DFT results

Hf3MoC2N2 (R-3m) | PET-OMat-S (machine-learned potential) | single-crystal elastic constant C44: 174.8 GPa | νH: 0.254 | aggregate compressional wave velocity VP: 6.123 km/s | isotropic aggregate VS: 3.518 km/s | elastic-constant Debye temperature TD: 514.5 K
Ta3Nb2CrC6 (P3m1) | PET-OMat-S (machine-learned potential) | single-crystal elastic constant C44: 195.4 GPa | νH: 0.247 | aggregate compressional wave velocity VP: 6.773 km/s | isotropic aggregate VS: 3.925 km/s | elastic-constant Debye temperature TD: 584.8 K
Mg2TiS4 (P-3m1) | MACE-MPA-0 (machine-learned potential) | single-crystal elastic constant C44: 18.39 GPa | νH: 0.318 | aggregate compressional wave velocity VP: 5.423 km/s | isotropic aggregate VS: 2.803 km/s | elastic-constant Debye temperature TD: 336.4 K
V3Mn5Co3Zn (P3m1) | SevenNet-l3i5 (machine-learned potential) | single-crystal elastic constant C44: 55.16 GPa | νH: 0.339 | aggregate compressional wave velocity VP: 6.025 km/s | isotropic aggregate VS: 2.973 km/s | elastic-constant Debye temperature TD: 437.1 K
Cd2ZnSe2Te (I-4m2) | SevenNet-0 (machine-learned potential) | single-crystal elastic constant C44: 17.89 GPa | νH: 0.357 | aggregate compressional wave velocity VP: 3.409 km/s | isotropic aggregate VS: 1.608 km/s | elastic-constant Debye temperature TD: 174.2 K
MgRh2S4 (Fd-3m) | vdW-DF2 | single-crystal elastic constant C44: 42.41 GPa | νH: 0.319 | aggregate compressional wave velocity VP: 5.535 km/s | isotropic aggregate VS: 2.854 km/s | elastic-constant Debye temperature TD: 350.1 K
NbMoCo6 (P4/mmm) | MACE-MPA-0 (machine-learned potential) | single-crystal elastic constant C44: 130.5 GPa | νH: 0.290 | aggregate compressional wave velocity VP: 6.028 km/s | isotropic aggregate VS: 3.279 km/s | elastic-constant Debye temperature TD: 475.0 K
Pb7S3SeTe3 (R3m) | SevenNet-0 (machine-learned potential) | single-crystal elastic constant C44: 32.49 GPa | νH: 0.299 | aggregate compressional wave velocity VP: 2.956 km/s | isotropic aggregate VS: 1.582 km/s | elastic-constant Debye temperature TD: 167.6 K
W2IrPtNi2 (P4mm) | HSE06 | single-crystal elastic constant C44: 149.5 GPa | νH: 0.318 | aggregate compressional wave velocity VP: 4.951 km/s | isotropic aggregate VS: 2.556 km/s | elastic-constant Debye temperature TD: 357.0 K
Ga4AlN2P3 (R3m) | PET-OMat-S (machine-learned potential) | single-crystal elastic constant C44: 49.48 GPa | νH: 0.263 | Vickers hardness (empirical model): 8.183 GPa | aggregate compressional wave velocity VP: 6.313 km/s | isotropic aggregate VS: 3.583 km/s | elastic-constant Debye temperature TD: 463.2 K
Ga4P3Bi (I-42m) | GFN1-xTB (tight binding) | single-crystal elastic constant C44: 35.96 GPa | νH: 0.285 | aggregate compressional wave velocity VP: 4.508 km/s | isotropic aggregate VS: 2.470 km/s | elastic-constant Debye temperature TD: 277.8 K
Ca2AlO4 (I4/mmm) | SevenNet-l3i5 (machine-learned potential) | single-crystal elastic constant C44: 45.99 GPa | νH: 0.332 | aggregate compressional wave velocity VP: 7.659 km/s | isotropic aggregate VS: 3.842 km/s | elastic-constant Debye temperature TD: 563.5 K